Simulation summary

- MgPtIn4 intermetallic in I4/mcm: r2SCAN Im ε_inter at ħω = 3 eV 15, Im ε_inter at ħω = 5 eV 4.2
- La2Zn3InAl4 intermetallic in P-4m2: r2SCAN Im ε_inter at ħω = 3 eV 18, Im ε_inter at ħω = 5 eV 7.7
- Rh2ZrIn in I4/mmm: r2SCAN Im ε_inter at ħω = 3 eV 19, Im ε_inter at ħω = 5 eV 11
- zirconium silicide ZrSi2 in Pnma: r2SCAN Im ε_inter at ħω = 3 eV 19, Im ε_inter at ħω = 5 eV 14
- Sc5Rh3 intermetallic in P6_3/mcm: r2SCAN Im ε_inter at ħω = 3 eV 20, Im ε_inter at ħω = 5 eV 6.8
- Ti8Sn4ON3 in P-3m1: r2SCAN Im ε_inter at ħω = 3 eV 11, Im ε_inter at ħω = 5 eV 9.5
- Nb2PtGa in P4/mmm: r2SCAN Im ε_inter at ħω = 3 eV 10, Im ε_inter at ħω = 5 eV 9.4
- ZrW4Mo5 intermetallic in P4/mmm: r2SCAN Im ε_inter at ħω = 0.5 eV 125, Im ε_inter at ħω = 0.75 eV 57, Im ε_inter at ħω = 1 eV 41, Im ε_inter at ħω = 1.25 eV 42, Im ε_inter at ħω = 1.5 eV 38, Im ε_inter at ħω = 2 eV 29